First-principles data

Task: estimate the PET-OMAD-S (machine-learned potential) result for the Sr2CaAu (010) surface in Pnma (15.5-Å-thick slab).
Answer: surface energy 0.3 J/m²

Q: What does LDA give for the Y2ZrAs3 (110) surface in I4/mmm (11.2-Å-thick slab) (remark: doubtful: it includes the strain energy of another functional's geometry)?
A: The surface energy is 0.8 J/m².

Q: What does PBEsol give for the TaNiGa (100) surface in I4mm (11.4-Å-thick slab)?
A: The surface energy is 2.6 J/m².

Task: estimate the r2SCAN result for the Mg4IrPtAl2 (11-20) surface in P-6m2 (4.3-Å-thick slab).
Answer: surface energy 1.3 J/m²

Q: What does SevenNet-0 (machine-learned potential) give for the (0001) surface of Fe in R-3m (19.3 Å film)?
A: The surface energy is 1.3 J/m².
Experiment gives Fe (α (bcc), Im-3m) a mean surface energy of 2.2 J/m².

Q: What does r2SCAN+D3(BJ)-ATM give for the (010) surface of YAlN2 in Pna21 (14.0 Å film)?
A: The surface energy is 1.7 J/m².

Task: estimate the r2SCAN+SOC result for the MgLaPd2Zn (100) surface in I-4m2 (4.0-Å-thick slab) (remark: doubtful: it includes the strain energy of another functional's geometry).
Answer: surface energy 1.1 J/m²

Q: What does SCAN+rVV10 give for the BaTiV2O8 (110) surface in C2/m (14.1-Å-thick slab) (remark: doubtful: it includes the strain energy of another functional's geometry)?
A: The surface energy is 1.7 J/m².

Q: What does mBEEF give for the RhCo2Ni2Al5 (110) surface in P4/mmm (8.1-Å-thick slab) (remark: doubtful: it includes the strain energy of another functional's geometry)?
A: The surface energy is 2.0 J/m².

Task: estimate the r2SCAN+D3(BJ)-ATM result for the RhAl3S6 (11-20) surface in R-3 (12.0-Å-thick slab).
Answer: surface energy 0.9 J/m²

Q: What does PBEsol give for the UCuSb2 (101) surface in P4/nmm (11.7-Å-thick slab)?
A: The surface energy is 1.1 J/m².

Task: estimate the r2SCAN+D4 result for the (111) surface of Cs2CeCl6 in Fm-3m (12.2 Å film).
Answer: surface energy 0.1 J/m²